First-principles data

Calculations on the (113) surface of K2Sr8Te9 in P2/m with r2SCAN+rVV10 (remark: about 0.4 eV more on a face of like energy) yield an electron affinity (semilocal DFT) of 2.95 eV and an E_vac − E_VBM (semilocal DFT) of 4.38 eV. With r2SCAN+rVV10, we obtain for trigonal Cs12F16HfSiTe2 (01-12) in P-3m1, No. 164 (remark: the crystal distorts in a learned potential) an electron affinity (semilocal DFT) of -0.35 eV and an E_vac − E_VBM (semilocal DFT) of 2.33 eV. Calculations on monoclinic Nb4O11Tl2 (100) in C2/c, No. 15 with r2SCAN+rVV10 yield an electron affinity (semilocal DFT) of 2.46 eV and an E_vac − E_VBM (semilocal DFT) of 5.19 eV. Calculations on monoclinic BiF13O3Zn7 (100) in P21, No. 4 with r2SCAN+rVV10 (remark: about 0.3 eV less on a face of like energy; a learned potential puts a cut that couldn't be used 0.06 J/m² lower) yield an electron affinity (semilocal DFT) of 7.67 eV and an E_vac − E_VBM (semilocal DFT) of 8.45 eV. With r2SCAN+rVV10, we obtain for orthorhombic HgF2·H2O (101) in Pnma, No. 62 an electron affinity (semilocal DFT) of 6.35 eV and an E_vac − E_VBM (semilocal DFT) of 8.69 eV. With r2SCAN+rVV10, we obtain for orthorhombic silver tricyanomethanide (010) in Ima2, No. 46 an electron affinity (semilocal DFT) of 2.52 eV and an E_vac − E_VBM (semilocal DFT) of 6.19 eV. With r2SCAN+rVV10, we obtain for trigonal Ba4Na2O5 (0001) in P-3m1, No. 164 (remark: about 0.7 eV more on a face of like energy) an electron affinity (semilocal DFT) of 0.01 eV and an E_vac − E_VBM (semilocal DFT) of 2.65 eV. Calculations on tetragonal Ag2F6Te (001) in P42/mnm, No. 136 with r2SCAN+rVV10 (remark: a learned potential puts a cut that couldn't be used 0.06 J/m² lower; the crystal distorts in a learned potential) yield an electron affinity (semilocal DFT) of 3.32 eV and an E_vac − E_VBM (semilocal DFT) of 6.15 eV. With r2SCAN+rVV10, we obtain for the (001) surface of Cd10P2O4S9F4 in P-4 (remark: the crystal distorts in a learned potential) an electron affinity (semilocal DFT) of 5.56 eV and an E_vac − E_VBM (semilocal DFT) of 7.21 eV. Calculations on monoclinic Ba2BeO4Sr (11-1) in P21/m, No. 11 with r2SCAN+rVV10 (remark: about 1.3 eV more on a face of like energy; the crystal distorts in a learned potential) yield an electron affinity (semilocal DFT) of -0.31 eV and an E_vac − E_VBM (semilocal DFT) of 2.59 eV. Calculations on orthorhombic ordered Hg0.25Zn0.75S (010) in Pmn21, No. 31 with r2SCAN+rVV10 yield an electron affinity (semilocal DFT) of 4.39 eV and an E_vac − E_VBM (semilocal DFT) of 6.14 eV. Calculations on the (10-10) surface of 2H-SiC in P63mc with r2SCAN+rVV10 yield an electron affinity (semilocal DFT) of 3.25 eV and an E_vac − E_VBM (semilocal DFT) of 5.85 eV. In experiments on SiC (cubic, F-43m), the ionisation energy is 7 eV (photoemission threshold). In experiments on SiC (phase not stated), the electron affinity is 4 eV. Calculations on orthorhombic AsCaNaO4 (010) in Cmcm, No. 63 with r2SCAN+rVV10 yield an electron affinity (semilocal DFT) of 3.13 eV and an E_vac − E_VBM (semilocal DFT) of 7.43 eV. With r2SCAN+rVV10, we obtain for triclinic CdHgInO14Ta3Tl2 (01-1) in P-1, No. 2 (remark: about 0.5 eV less on a face of like energy; a learned potential puts a cut that couldn't be used 0.10 J/m² lower) an electron affinity (semilocal DFT) of 6.56 eV and an E_vac − E_VBM (semilocal DFT) of 7.70 eV. Calculations on rhombohedral As3CsO12Zr2 (01-12) in R-3c, No. 167 with r2SCAN+rVV10 yield an electron affinity (semilocal DFT) of 2.45 eV and an E_vac − E_VBM (semilocal DFT) of 7.82 eV. Calculations on triclinic CrO8SiTe (001) in P-1, No. 2 with r2SCAN+rVV10 yield an electron affinity (semilocal DFT) of 6.44 eV and an E_vac − E_VBM (semilocal DFT) of 9.13 eV. With r2SCAN+rVV10, we obtain for the (0001) surface of InSiS3 in P-31m an electron affinity (semilocal DFT) of 4.84 eV and an E_vac − E_VBM (semilocal DFT) of 6.38 eV. With DFT-r2SCAN, we obtain for the (010) surface of Sr2LaTaO6 in Pc an electron affinity (semilocal DFT) of 1.14 eV and an E_vac − E_VBM (semilocal DFT) of 5.74 eV. Calculations on rhombohedral I9Rb3Rh2 (01-12) in R-3c, No. 167 with r2SCAN+rVV10 (remark: about 0.7 eV less on a face of like energy) yield an electron affinity (semilocal DFT) of 4.62 eV and an E_vac − E_VBM (semilocal DFT) of 5.91 eV. Calculations on trigonal Cd7Cl12F6Pb (0001) in P312, No. 149 with r2SCAN+rVV10 yield an electron affinity (semilocal DFT) of 6.07 eV and an E_vac − E_VBM (semilocal DFT) of 8.35 eV. Calculations on rhombohedral ordered Cs0.5Na0.5LuTe2 (01-18) in R-3m, No. 166 with r2SCAN+rVV10 yield an electron affinity (semilocal DFT) of 2.97 eV and an E_vac − E_VBM (semilocal DFT) of 4.48 eV. Calculations on the (0001) surface of Sm6MoO12 in R-3 with r2SCAN+rVV10 (remark: 4f levels left out) yield an electron affinity (semilocal DFT) of 3.56 eV and an E_vac − E_VBM (semilocal DFT) of 6.03 eV. Calculations on the (001) surface of IrN2 in P21/c with r2SCAN+rVV10 yield an electron affinity (semilocal DFT) of 4.55 eV and an E_vac − E_VBM (semilocal DFT) of 5.08 eV. With r2SCAN+rVV10, we obtain for orthorhombic Fe2OS2Sr (011) in Pmmn, No. 59 an electron affinity (semilocal DFT) of 3.56 eV and an E_vac − E_VBM (semilocal DFT) of 4.03 eV.